{"compound": "Pb2Ge3", "space_group": "Imma", "method": "PET-OMAD-S (machine-learned potential)", "bulk elastic modulus [GPa]": 43}